## pristine (-111) facet of m-HfO2, C atom (in C9H17HfN2; bonded to H, 2 C and Hf; one of 5 alike) of the adsorbed product of the step HfCp(NMe2)3 → Hf(C5H5)(NMe2)2* + NMe2*, coverage 0.76 per nm²
HSE06 ΔSCF on r2SCAN+rVV10 geometries results
remark: not checked against measurements; the product may have lower forms
shift in carbon 1s binding energy from that of carbon bonded to H, 2 C and Hf in gaseous cyclopentadienyltris(dimethylamido)hafnium: 0.05 eV

## adsorbed CO2 on clean AlN(10-10), coverage 1.08 per nm², intact
r2SCAN+rVV10 results
surface deformation energy: 1.46 eV
ΔE_def of the adsorbate: 2.80 eV
adsorbate-surface interaction energy E_int at the adsorbed geometry: -7.01 eV
adsorption energy contribution from nonlocal vdW correlation: -0.21 eV
ΔZPVE upon adsorption: 0.06 eV
maximum harmonic frequency of the adsorbate: 1519 cm-1

## Al + I system (two neutral atoms in free space), lowest electronic state found, head-on collision, by centre-of-mass energy
scalar-relativistic MP2 results
remark: not checked against measurements; less sure, as one determinant describes the pair poorly
apsis of the collision at 1000 eV: 0.549 Å

## CH3CH(CH3)NCHCHNC(CH3)CH3 adsorbed on the Al/Co-terminated CoAl(110) surface
optB88-vdW//rev-vdW-DF2 results
remark: the same calculation in rev-vdW-DF2 missed its lab check
E_form (ref. CH4(g), NH3(g), H2(g)): 5.63 eV

## freestanding ZrO2 membrane with (011) faces and 12 cation layers, derived from the polar oIII polymorph (Pca2_1), polar axis c, with 3 H2O taken up on each face and 1 × (H⁺ taken off on the positive face and H⁺ added on the negative face) per 38 Å² cell
one-shot HSE06 on r2SCAN+rVV10 orbitals and geometries results
remark: not checked against measurements; rough, as the bare film leaves this phase
energy change per cell on H2O uptake, relative to the bare film (negative if favourable): -5.977 eV

## CH3CCH(ads) → CH2CCH(ads) + H(ads) on the Mo(110) surface
r2SCAN+rVV10//rev-vdW-DF2 results
remark: not checked against measurements
reaction energy for separately adsorbed reactants and products: 0.10 eV

## single F adatom on one-layer MoS2
PBEsol results
remark: the same calculation in r2SCAN+rVV10 missed its lab check on barriers
Ea for hopping along the fast-diffusion direction: 0.558 eV

## InGaZnO4 (amorphous, low density, 4.75 g/cm³), O atom (bonded to 2 Ga and 1 Zn; 3.16 Å from the defect) at interstitial H (charge +1; as a hydroxyl; nearest metals Ga at 2.4 Å, Ga at 2.6 Å, Zn at 2.7 Å, Zn at 2.9 Å and In at 3.2 Å)
LAK on r2SCAN geometries results
remark: such values missed their lab check; a learned potential made the glass
¹⁷O quadrupole coupling constant (C_Q): 4.84 MHz